Computed values

P2O5 (Fdd2)
functional: r²SCAN
root-mean-square displacement of phosphorus atoms along a at 298 K: 0.078 Å
b-axis RMS displacement of P at 298 K: 0.082 Å
P c-axis RMS displacement at 298 K: 0.100 Å
root-mean-square displacement of oxygen atoms along a at 298 K: 0.110 Å
O c-axis RMS displacement at 298 K: 0.117 Å

Mn2CoSb (Imm2, #44)
functional: r²SCAN
root-mean-square displacement of antimony atoms along a at 298 K: 0.074 Å
b-axis RMS displacement of Sb at 298 K: 0.074 Å
Sb c-axis RMS displacement at 298 K: 0.108 Å

Cu2ZnGeSe2S2 (Fmm2, #42)
functional: r²SCAN
root-mean-square displacement of germanium atoms along a at 298 K: 0.089 Å
b-axis RMS displacement of Ge at 298 K: 0.087 Å
Ge c-axis RMS displacement at 298 K: 0.085 Å
root-mean-square displacement of selenium atoms along a at 298 K: 0.100 Å
b-axis RMS displacement of Se at 298 K: 0.090 Å
Se c-axis RMS displacement at 298 K: 0.090 Å

MgCd4Se5 (R3m)
functional: r2SCAN+rVV10
Mg c-axis RMS displacement at 298 K: 0.138 Å
root-mean-square displacement of magnesium perpendicular to the c axis at 298 K: 0.131 Å
Cd c-axis RMS displacement at 298 K: 0.157 Å
root-mean-square displacement of cadmium perpendicular to the c axis at 298 K: 0.151 Å
Se c-axis RMS displacement at 298 K: 0.136 Å
root-mean-square displacement of selenium perpendicular to the c axis at 298 K: 0.132 Å

Bi2O2S (Pnnm, #58)
functional: r²SCAN
root-mean-square displacement of sulfur atoms along a at 298 K: 0.141 Å
b-axis RMS displacement of S at 298 K: 0.158 Å
S c-axis RMS displacement at 298 K: 0.117 Å

Mg2HgSe3 (Cc, #9)
functional: r2SCAN+rVV10
root-mean-square displacement of magnesium atoms along a at 298 K: 0.133 Å
b-axis RMS displacement of Mg at 298 K: 0.132 Å
Mg c-axis RMS displacement at 298 K: 0.132 Å
root-mean-square displacement of mercury atoms along a at 298 K: 0.171 Å
b-axis RMS displacement of Hg at 298 K: 0.175 Å
Hg c-axis RMS displacement at 298 K: 0.176 Å

AgMgAsO4 (I-4, #82)
functional: r²SCAN
Ag c-axis RMS displacement at 298 K: 0.174 Å
root-mean-square displacement of silver perpendicular to the c axis at 298 K: 0.130 Å
Mg c-axis RMS displacement at 298 K: 0.115 Å
root-mean-square displacement of magnesium perpendicular to the c axis at 298 K: 0.100 Å
As c-axis RMS displacement at 298 K: 0.103 Å
root-mean-square displacement of arsenic perpendicular to the c axis at 298 K: 0.095 Å

Cu2CdSiSe2S2 (Fmm2, #42)
functional: r²SCAN
root-mean-square displacement of silicon atoms along a at 298 K: 0.089 Å
b-axis RMS displacement of Si at 298 K: 0.088 Å
Si c-axis RMS displacement at 298 K: 0.086 Å
root-mean-square displacement of selenium atoms along a at 298 K: 0.105 Å
b-axis RMS displacement of Se at 298 K: 0.095 Å
Se c-axis RMS displacement at 298 K: 0.097 Å

NiAlS2 (I212121, #24)
functional: r²SCAN
root-mean-square displacement of nickel atoms along a at 298 K: 0.120 Å
b-axis RMS displacement of Ni at 298 K: 0.097 Å
Ni c-axis RMS displacement at 298 K: 0.111 Å
root-mean-square displacement of aluminum atoms along a at 298 K: 0.092 Å
b-axis RMS displacement of Al at 298 K: 0.093 Å
Al c-axis RMS displacement at 298 K: 0.091 Å

TaNbV2O6 (R3, #146)
functional: r2SCAN+U
Ta c-axis RMS displacement at 298 K: 0.056 Å
root-mean-square displacement of tantalum perpendicular to the c axis at 298 K: 0.059 Å
Nb c-axis RMS displacement at 298 K: 0.057 Å
root-mean-square displacement of niobium perpendicular to the c axis at 298 K: 0.062 Å
V c-axis RMS displacement at 298 K: 0.065 Å
root-mean-square displacement of vanadium perpendicular to the c axis at 298 K: 0.067 Å

RbVO2(IO3)2 (P-1)
functional: r²SCAN
root-mean-square displacement of iodine atoms along a at 298 K: 0.104 Å
b-axis RMS displacement of I at 298 K: 0.114 Å
I c-axis RMS displacement at 298 K: 0.116 Å
root-mean-square displacement of oxygen atoms along a at 298 K: 0.129 Å
b-axis RMS displacement of O at 298 K: 0.146 Å
O c-axis RMS displacement at 298 K: 0.149 Å

BaSnS2 (Pm, #6)
functional: r2SCAN+rVV10
root-mean-square displacement of sulfur atoms along a at 298 K: 0.120 Å
b-axis RMS displacement of S at 298 K: 0.108 Å
S c-axis RMS displacement at 298 K: 0.103 Å